## α-cristobalite SiO2(101) with 4.9 single silanols per nm², reaction O-BCl2* + H2 → O-BHCl* + HCl (co-reactant's ligand exchange; following O-H* + BCl3 → O-BCl2* + HCl; the grafted B is bonded to one O of the surface), 1.63 nm² cell
r2SCAN+rVV10 results
remark: this method missed its lab check on barriers
activation barrier (from the adsorbed state): 1.59 eV
transition-state energy (relative to the separated reactants): 1.51 eV
reverse barrier (from the adsorbed products): 1.26 eV
overall barrier (largest rise from any state to a later one, desorption included): 1.59 eV